Calculated properties

## SrNiZnSi (R3m)
r²SCAN-L results
remark: doubtful: it includes the strain energy of another functional's geometry
formation energy from the elements: -0.37 eV atom⁻¹